First-principles data

crystal; space group; system; method; remark; result
stage-1 LiC6; -; DFT-r2SCAN optimised crystal structure; HSE06 + Boltzmann transport with a constant relaxation time; "the same calculation in r2SCAN missed its lab check on Hall coefficients for a constant mean free path; so anisotropic that a polycrystal's value can lie far from the mean"; "ordinary Hall coefficient for B ∥ a and ωcτ ≪ 1 at 295 K (RH < 0 for electrons) -2.69 ×10⁻¹⁰ m³/C; ordinary weak-field Hall coefficient at 295 K with the field along the c axis (negative for electron-like carriers) 0.449 ×10⁻¹⁰ m³/C; 295 K ordinary Hall coeff. (low field, avg. over directions, − for electrons, + for holes) -1.65 ×10⁻¹⁰ m³/C"
Rh-Sn compound RhSn2; I4/mcm, tetragonal; DFT-r2SCAN optimised crystal structure; r2SCAN + Boltzmann transport with a constant relaxation time; this method missed its lab check on Hall coefficients for a constant mean free path; "ordinary Hall coefficient for B ∥ a and ωcτ ≪ 1 at 295 K (RH < 0 for electrons) 3.62 ×10⁻¹⁰ m³/C; ordinary weak-field Hall coefficient at 295 K with the field along the c axis (negative for electron-like carriers) 0.596 ×10⁻¹⁰ m³/C; 295 K ordinary Hall coeff. (low field, avg. over directions, − for electrons, + for holes) 2.61 ×10⁻¹⁰ m³/C"
rock-salt ScS; Fm-3m; r2SCAN structure; PBEsol + Boltzmann transport with a constant mean free path; the same calculation in r2SCAN missed its lab check; ordinary RH (295 K, B → 0) -1.76 ×10⁻¹⁰ m³/C
Ni-Nb-Sn compound Ni2NbSn; Fm-3m, cubic; DFT-r2SCAN optimised crystal structure; HSE06 + Boltzmann transport with a constant mean free path; "the same calculation in r2SCAN missed its lab check; the lattice has imaginary phonons at 295 K in one or more functionals"; ordinary RH (295 K, B → 0) -2.42 ×10⁻¹⁰ m³/C
Mo3Sb7; Im-3m; r2SCAN structure; r2SCAN + Boltzmann transport with a constant relaxation time; this method missed its lab check on Hall coefficients for a constant mean free path; ordinary RH (295 K, B → 0) 0.672 ×10⁻¹⁰ m³/C
klockmannite CuSe; P6_3/mmc, hexagonal; DFT-r2SCAN optimised crystal structure; HSE06 + Boltzmann transport with a constant mean free path; "the same calculation in r2SCAN missed its lab check; so anisotropic that a polycrystal's value can lie far from the mean"; "ordinary Hall coefficient for B ∥ a and ωcτ ≪ 1 at 295 K (RH < 0 for electrons) 4.79 ×10⁻¹⁰ m³/C; ordinary weak-field Hall coefficient at 295 K with the field along the c axis (negative for electron-like carriers) 7.82 ×10⁻¹⁰ m³/C; 295 K ordinary Hall coeff. (low field, avg. over directions, − for electrons, + for holes) 5.80 ×10⁻¹⁰ m³/C"
lutetium ruthenium boride LuRu3B2; P6/mmm, hexagonal; DFT-r2SCAN optimised crystal structure; LAK + Boltzmann transport with a constant relaxation time; the same calculation in r2SCAN missed its lab check on Hall coefficients for a constant mean free path; "ordinary Hall coefficient for B ∥ a and ωcτ ≪ 1 at 295 K (RH < 0 for electrons) 1.85 ×10⁻¹⁰ m³/C; ordinary weak-field Hall coefficient at 295 K with the field along the c axis (negative for electron-like carriers) 2.96 ×10⁻¹⁰ m³/C; 295 K ordinary Hall coeff. (low field, avg. over directions, − for electrons, + for holes) 2.22 ×10⁻¹⁰ m³/C"
sodium barium oxide NaBa2O; Cmme, orthorhombic; relaxed using the r2SCAN functional, a the shortest axis and b the longest; HSE06 + Boltzmann transport with a constant mean free path; "the same calculation in r2SCAN missed its lab check; without dispersion, so weakly bound layers or chains may lie too far apart"; "ordinary Hall coefficient for B ∥ a and ωcτ ≪ 1 at 295 K (RH < 0 for electrons) 5.35 ×10⁻¹⁰ m³/C; initial slope dρ_H/dB of the ordinary Hall resistivity for B ∥ b at 295 K (negative if electron-like) -4.67 ×10⁻¹⁰ m³/C; ordinary weak-field Hall coefficient at 295 K with the field along the c axis (negative for electron-like carriers) -5.32 ×10⁻¹⁰ m³/C; 295 K ordinary Hall coeff. (low field, avg. over directions, − for electrons, + for holes) -1.54 ×10⁻¹⁰ m³/C"
AuCu3-type ScGa3; -; DFT-r2SCAN optimised crystal structure; LAK + Boltzmann transport with a constant relaxation time; the same calculation in r2SCAN missed its lab check on Hall coefficients for a constant mean free path; ordinary RH (295 K, B → 0) -3.13 ×10⁻¹⁰ m³/C
Sr-Ni-Sn compound SrNiSn3; I4mm, tetragonal; DFT-r2SCAN optimised crystal structure; PBEsol + Boltzmann transport with a constant relaxation time; "the same calculation in r2SCAN missed its lab check on Hall coefficients for a constant mean free path; a component's sign depends on the scattering that is assumed"; "ordinary Hall coefficient for B ∥ a and ωcτ ≪ 1 at 295 K (RH < 0 for electrons) 3.98 ×10⁻¹⁰ m³/C; ordinary weak-field Hall coefficient at 295 K with the field along the c axis (negative for electron-like carriers) 4.89 ×10⁻¹⁰ m³/C; 295 K ordinary Hall coeff. (low field, avg. over directions, − for electrons, + for holes) 4.29 ×10⁻¹⁰ m³/C"
Mo-Al compound MoAl12; Im-3, cubic; DFT-r2SCAN optimised crystal structure; LAK + Boltzmann transport with a constant mean free path; the same calculation in r2SCAN missed its lab check; ordinary RH (295 K, B → 0) -4.95 ×10⁻¹⁰ m³/C
θ-CuGa2; -; DFT-r2SCAN optimised crystal structure; LAK + Boltzmann transport with a constant mean free path; "the same calculation in r2SCAN missed its lab check; a component's sign depends on the scattering that is assumed"; "ordinary Hall coefficient for B ∥ a and ωcτ ≪ 1 at 295 K (RH < 0 for electrons) -0.433 ×10⁻¹⁰ m³/C; ordinary weak-field Hall coefficient at 295 K with the field along the c axis (negative for electron-like carriers) 0.719 ×10⁻¹⁰ m³/C; 295 K ordinary Hall coeff. (low field, avg. over directions, − for electrons, + for holes) -0.049 ×10⁻¹⁰ m³/C"
niobium cobalt phosphide Nb4CoP; P4/mcc, tetragonal; DFT-r2SCAN optimised crystal structure; r2SCAN + Boltzmann transport with a constant mean free path; "this method missed its lab check; the mean Hall coefficient's sign depends on the scattering that is assumed; the bands' parts of the mean Hall coefficient nearly cancel, so unequal scattering could change even its sign"; "ordinary Hall coefficient for B ∥ a and ωcτ ≪ 1 at 295 K (RH < 0 for electrons) 0.041 ×10⁻¹⁰ m³/C; ordinary weak-field Hall coefficient at 295 K with the field along the c axis (negative for electron-like carriers) 3.03 ×10⁻¹⁰ m³/C; 295 K ordinary Hall coeff. (low field, avg. over directions, − for electrons, + for holes) 1.04 ×10⁻¹⁰ m³/C"
Ni2GeP; Pbcm; r2SCAN structure, axes c < b < a; r2SCAN + Boltzmann transport with a constant relaxation time; this method missed its lab check on Hall coefficients for a constant mean free path; "ordinary Hall coefficient for B ∥ a and ωcτ ≪ 1 at 295 K (RH < 0 for electrons) 1.07 ×10⁻¹⁰ m³/C; initial slope dρ_H/dB of the ordinary Hall resistivity for B ∥ b at 295 K (negative if electron-like) 0.230 ×10⁻¹⁰ m³/C; ordinary weak-field Hall coefficient at 295 K with the field along the c axis (negative for electron-like carriers) -1.23 ×10⁻¹⁰ m³/C; 295 K ordinary Hall coeff. (low field, avg. over directions, − for electrons, + for holes) 0.023 ×10⁻¹⁰ m³/C"
calcium nitride Ca2N; R-3m, rhombohedral; DFT-r2SCAN optimised crystal structure; r2SCAN + Boltzmann transport with a constant mean free path; "this method missed its lab check; without dispersion, so weakly bound layers or chains may lie too far apart; so anisotropic that a polycrystal's value can lie far from the mean"; "ordinary Hall coefficient for B ∥ a and ωcτ ≪ 1 at 295 K (RH < 0 for electrons) -2.37 ×10⁻¹⁰ m³/C; ordinary weak-field Hall coefficient at 295 K with the field along the c axis (negative for electron-like carriers) -4.44 ×10⁻¹⁰ m³/C; 295 K ordinary Hall coeff. (low field, avg. over directions, − for electrons, + for holes) -3.06 ×10⁻¹⁰ m³/C"
Cr5B3; I4/mcm; r2SCAN structure; LAK + Boltzmann transport with a constant relaxation time; the same calculation in r2SCAN missed its lab check on Hall coefficients for a constant mean free path; "ordinary Hall coefficient for B ∥ a and ωcτ ≪ 1 at 295 K (RH < 0 for electrons) -1.94 ×10⁻¹⁰ m³/C; ordinary weak-field Hall coefficient at 295 K with the field along the c axis (negative for electron-like carriers) -3.27 ×10⁻¹⁰ m³/C; 295 K ordinary Hall coeff. (low field, avg. over directions, − for electrons, + for holes) -2.38 ×10⁻¹⁰ m³/C"
Li-Cd-Pb compound Li2CdPb; Fm-3m, cubic; DFT-r2SCAN optimised crystal structure; HSE06 + Boltzmann transport with a constant relaxation time; "the same calculation in r2SCAN missed its lab check on Hall coefficients for a constant mean free path; the mean Hall coefficient's sign depends on the scattering that is assumed"; ordinary RH (295 K, B → 0) -0.287 ×10⁻¹⁰ m³/C
niobium boride Nb2B3; Cmcm, orthorhombic; structure optimized with r2SCAN, axes chosen so that b > a > c; HSE06 + Boltzmann transport with a constant mean free path; the same calculation in r2SCAN missed its lab check; "ordinary Hall coefficient for B ∥ a and ωcτ ≪ 1 at 295 K (RH < 0 for electrons) -0.521 ×10⁻¹⁰ m³/C; initial slope dρ_H/dB of the ordinary Hall resistivity for B ∥ b at 295 K (negative if electron-like) -0.150 ×10⁻¹⁰ m³/C; ordinary weak-field Hall coefficient at 295 K with the field along the c axis (negative for electron-like carriers) -0.811 ×10⁻¹⁰ m³/C; 295 K ordinary Hall coeff. (low field, avg. over directions, − for electrons, + for holes) -0.494 ×10⁻¹⁰ m³/C"
zirconium arsenide Zr7As4; C2/m, monoclinic; r²SCAN geometry, b < c < a setting; HSE06 + Boltzmann transport with a constant mean free path; "the same calculation in r2SCAN missed its lab check; a component's sign depends on the scattering that is assumed; so anisotropic that a polycrystal's value can lie far from the mean"; 295 K ordinary Hall coeff. (low field, avg. over directions, − for electrons, + for holes) 3.31 ×10⁻¹⁰ m³/C
barium aluminum germanide BaAl2Ge2; I4/mmm, tetragonal; DFT-r2SCAN optimised crystal structure; LAK + Boltzmann transport with a constant relaxation time; the same calculation in r2SCAN missed its lab check on Hall coefficients for a constant mean free path; "ordinary Hall coefficient for B ∥ a and ωcτ ≪ 1 at 295 K (RH < 0 for electrons) 5.84 ×10⁻¹⁰ m³/C; ordinary weak-field Hall coefficient at 295 K with the field along the c axis (negative for electron-like carriers) 3.04 ×10⁻¹⁰ m³/C; 295 K ordinary Hall coeff. (low field, avg. over directions, − for electrons, + for holes) 4.90 ×10⁻¹⁰ m³/C"
Pd-Sn compound Pd2Sn; Pnma, orthorhombic; r2SCAN-optimized geometry with lattice parameters b < a < c; PBEsol + Boltzmann transport with a constant relaxation time; "the same calculation in r2SCAN missed its lab check on Hall coefficients for a constant mean free path; a component's sign depends on the scattering that is assumed"; "ordinary Hall coefficient for B ∥ a and ωcτ ≪ 1 at 295 K (RH < 0 for electrons) 0.934 ×10⁻¹⁰ m³/C; initial slope dρ_H/dB of the ordinary Hall resistivity for B ∥ b at 295 K (negative if electron-like) -3.06 ×10⁻¹⁰ m³/C; ordinary weak-field Hall coefficient at 295 K with the field along the c axis (negative for electron-like carriers) 2.10 ×10⁻¹⁰ m³/C; 295 K ordinary Hall coeff. (low field, avg. over directions, − for electrons, + for holes) -0.008 ×10⁻¹⁰ m³/C"
Zr5Sb3As; P63/mcm; r2SCAN structure; r2SCAN + Boltzmann transport with a constant mean free path; "this method missed its lab check; a component's sign depends on the scattering that is assumed"; "ordinary Hall coefficient for B ∥ a and ωcτ ≪ 1 at 295 K (RH < 0 for electrons) -5.51 ×10⁻¹⁰ m³/C; ordinary weak-field Hall coefficient at 295 K with the field along the c axis (negative for electron-like carriers) 1.17 ×10⁻¹⁰ m³/C; 295 K ordinary Hall coeff. (low field, avg. over directions, − for electrons, + for holes) -3.29 ×10⁻¹⁰ m³/C"
Y-Rh compound YRh3; P6_3/mmc, hexagonal; DFT-r2SCAN optimised crystal structure; r2SCAN+SOC + Boltzmann transport with a constant mean free path; the same calculation in r2SCAN missed its lab check; "ordinary Hall coefficient for B ∥ a and ωcτ ≪ 1 at 295 K (RH < 0 for electrons) -1.61 ×10⁻¹⁰ m³/C; ordinary weak-field Hall coefficient at 295 K with the field along the c axis (negative for electron-like carriers) 2.80 ×10⁻¹⁰ m³/C; 295 K ordinary Hall coeff. (low field, avg. over directions, − for electrons, + for holes) -0.141 ×10⁻¹⁰ m³/C"
titanium carbide Ti8C5; R-3m, rhombohedral; DFT-r2SCAN optimised crystal structure; PBEsol + Boltzmann transport with a constant relaxation time; the same calculation in r2SCAN missed its lab check on Hall coefficients for a constant mean free path; "ordinary Hall coefficient for B ∥ a and ωcτ ≪ 1 at 295 K (RH < 0 for electrons) 8.33 ×10⁻¹⁰ m³/C; ordinary weak-field Hall coefficient at 295 K with the field along the c axis (negative for electron-like carriers) -0.933 ×10⁻¹⁰ m³/C; 295 K ordinary Hall coeff. (low field, avg. over directions, − for electrons, + for holes) 5.24 ×10⁻¹⁰ m³/C"